Q: What does PET-MAD-S 1.6 (machine-learned potential) give for a (0001) slab of corundum-type In2O3 (9.8 Å thick)?
A: The surface energy is 1.39 J/m2.

Task: estimate the PET-OMAD-S (machine-learned potential) result for a (100) slab of θ-Al2O3 [C2/m] (11.5 Å thick).
Answer: surface energy 0.73 J/m2
In experiments on Al2O3 (phase not stated), the mean surface energy is 0.905 J/m² (polycrystal).

Task: estimate the DFT (PBE) result for a (110) slab of Ca3CdO4 [P4/mmm] (4.8 Å thick) (remark: doubtful: it includes the strain energy of another functional's geometry).
Answer: surface energy 0.68 J/m2

Q: What does DFT (PBE) give for the (001) surface of NiCu2 [Immm] (11.2 Å film) (remark: doubtful: it includes the strain energy of another functional's geometry)?
A: The surface energy is 1.61 J/m2.